Computed values

Calculations on Mo2S3Se (P3m1) (+2.4% uniaxial strain along [1-100]) with PBE+D3(BJ) yield an average strain perpendicular to the loading direction of -0.424 %. With PBE, we obtain for K2CO3 (P63/mmc) (-3% uniaxial strain along [0001]) an average strain perpendicular to the loading direction of 0.662 %. With PBEsol, we obtain for Tc2Al (I4/mmm) (-0.75% uniaxial strain along [001]) an average strain perpendicular to the loading direction of 0.270 %. Calculations on Ni4AgCuSn2 (R-3m) (+2.25% uniaxial strain along [0001]) with PBEsol yield an average strain perpendicular to the loading direction of -0.605 %. Calculations on NbW3S7Se (P3m1) (+2% uniaxial strain along [1-100]) with PBE+D3(BJ) yield an average strain perpendicular to the loading direction of -0.331 %. Calculations on LiAgGa2O4 (P3m1) (+2.4% uniaxial strain along [0001]) with PBEsol yield an average strain perpendicular to the loading direction of -0.563 %. Calculations on In2AlGaN4 (P3m1) (-1.6% uniaxial strain along [11-20]) with PBEsol yield an average strain perpendicular to the loading direction of 0.429 %. With r2SCAN, we obtain for AgTe2Se (I4/mmm) (-3% uniaxial strain along [001]) an average strain perpendicular to the loading direction of 1.019 %. With PBEsol, we obtain for YSc2In2N5 (R-3m) (+2% uniaxial strain along [1-100]) an average strain perpendicular to the loading direction of -0.459 %. With PBEsol, we obtain for AlB2-type scandium diboride (P6/mmm) (-1.5% uniaxial strain along [1-100]) an average strain perpendicular to the loading direction of 0.194 %. Calculations on Fe4Co3Ni (P4/mmm) (+0.5% uniaxial strain along [110]) with PBE yield an average strain perpendicular to the loading direction of -0.217 %. Calculations on CaSe2 (I4/mmm) (+1% uniaxial strain along [001]) with PBE+D3(BJ) yield an average strain perpendicular to the loading direction of 0.002 %. With PBE, we obtain for SnGe2Se2Te (P3m1) (+0.75% uniaxial strain along [11-20]) an average strain perpendicular to the loading direction of -0.249 %. Calculations on tetrataenite (NiFe) (+0.75% uniaxial strain along [001]) with PBE yield an average strain perpendicular to the loading direction of -0.242 %. Calculations on TiNiSi2 (P4/mmm) (+1.6% uniaxial strain along [001]) with PBEsol yield an average strain perpendicular to the loading direction of -0.472 %. Calculations on NbMoSe2S2 (P3m1) (-1% uniaxial strain along [1-100]) with PBE+D3(BJ) yield an average strain perpendicular to the loading direction of 0.175 %.